Computed values

Mn2B (I4/mcm), -1% biaxial strain in the (100) plane by MACE-MPA-0 (machine-learned potential) → wavenumber of the lowest-lying optical phonon at the Brillouin zone centre (negative if imaginary) 163.9 cm-1
YScAl2N4 (P4mm) by RPA@r²SCAN → E_form -1.50 eV/atom
Mg3Zn4Se7 (R3m) by r²SCAN+D3(BJ) (remark: doubtful: it includes the strain energy of another functional's geometry) → E_form -1.09 eV/atom
CdGaSbSe (R3m) by hybrid DFT (HSE06) → unit-cell parameter a 4.335 Å, c-axis lattice parameter 21.35 Å, ρ 5.490 g/cm^3, mean distance to the closest neighbouring atom 2.569 Å
RhAsSe (P2_13) by hybrid DFT (HSE06) → computed bandgap energy 1.52 eV
AgGaP2Se5S (P1) by r²SCAN+D3(BJ) → ρ 4.788 g/cm^3, mean distance to the closest neighbouring atom 2.256 Å, unit-cell parameter a 6.284 Å, lattice constant b 6.302 Å, c-axis lattice parameter 7.011 Å, average S nearest-neighbor distance 2.031 Å
LiI (P-3m1) by rVV10 → wavenumber of the lowest-lying optical phonon at the Brillouin zone centre (negative if imaginary) 45.67 cm-1
CuSn2 (Fm-3m) by hybrid DFT (HSE06) (remark: doubtful) → DOS within ~0.2 eV of E_F 0.452 states/eV per atom, mean Fermi velocity ⟨v_F⟩ 11.92 10⁵ m/s
Ga5As2Sb3 (R3m) by DFT (r2SCAN) → volume per atom 26.4 Å^3/atom
In2GaTe3 (P-3m1) by DFT-PBEsol → volume per atom 27.6 Å^3/atom
PtAu (P4/nmm) by r²SCAN+SOC → E_form 0.02 eV/atom
InGa5P3Sb3 (P3m1) by hybrid DFT (HSE06) → shear modulus (VRH average) 36.87 GPa, Young's modulus (Voigt–Reuss–Hill average) 92.29 GPa, elastic tensor component C11 112.0 GPa, elastic tensor component C12 37.43 GPa, elastic tensor component C13 30.61 GPa, elastic tensor component C33 137.1 GPa
MgGeO3 (R32) by G0W0+BSE → refractive index at 589 nm including excitonic effects 1.882 [lab value: MgGeO3 (phase not stated): refractive index = 1.741 (at 589 nm, least principal value)]
Ni5Cu (P4/mmm) by PET-OMat-S (machine-learned potential) → wavenumber of the lowest-lying optical phonon at the Brillouin zone centre (negative if imaginary) 105.1 cm-1
Ta2Nb2AsN3 (Pmm2) by hybrid DFT (HSE06) → E_form -0.88 eV/atom
KMgBN2 (I-4m2) by EV93 → electron effective mass 0.48 m₀
GaBP2 (R3m) by DFT-PBEsol → polycrystalline transverse sound velocity 4.620 km/s, Debye temperature derived from elastic moduli 608.0 K
Hf2ZrSe4Te2 (P3m1) by rVV10 → DOS within ~0.2 eV of E_F 0.218 states/eV per atom, shear modulus (VRH average) 20.05 GPa, Young's modulus (Voigt–Reuss–Hill average) 49.81 GPa, elastic tensor component C11 88.29 GPa, elastic tensor component C12 18.72 GPa, elastic tensor component C13 12.93 GPa
Mn2CoSn3 (Cmmm) by DFT-PBEsol → longitudinal sound speed in the polycrystalline material 4.970 km/s, polycrystalline transverse sound velocity 2.713 km/s, Debye temperature derived from elastic moduli 347.1 K
ordered Mn2Ga0.5Al0.5 (Cmmm), (001) plane strained biaxially by -3.6%, remaining dimensions unchanged by DFT-PBEsol → DOS within ~0.2 eV of E_F 0.853 states/eV per atom, E_strained − E_unstrained 55.10 meV per atom, average in-plane stress (σ_xx + σ_yy)/2 (tensile > 0) -24.12 GPa
ordered W1.5Mo1.5Pt (P-4m2) by DFT (r2SCAN) → DOS within ~0.2 eV of E_F 0.749 states/eV per atom
Li2CdGeS2Te2 (Fmm2) by PET-MAD-S 1.6 (machine-learned potential) → volume per atom 25.8 Å^3/atom
Nb6PtAg (Pm-3) by DFT (r2SCAN) → unit-cell parameter a 5.195 Å, ρ 10.19 g/cm^3, mean distance to the closest neighbouring atom 2.637 Å
ScAuO2 (R-3m), biaxially strained by +1% in the (0001) plane by AM05 → computed smallest direct gap 2.066 eV